Simulation summary

Formula & Case & Method & Remark & Shortest Co-N distance from the solute [Å] & Shortest Co-Ir distance from the solute [Å] & Bader charge of the Co solute [e] & Hirshfeld magnetic moment of the Co solute [μB] & Voronoi volume of the Co solute [Å³] \\
\hline
Co segregant at the N-terminated Ir(111)/WC-type TaN(0001) coincidence interface & most stable site, one solute atom per 1.02 nm², matched at 16:13 surface cells, rotated by 13.9°, TaN strained by 2.7% and 2.7% & r2SCAN & an idealized interface, with no sites tried inside the TaN & 2.21 & 2.53 & 0.73 & 2.03 & 13.8 \\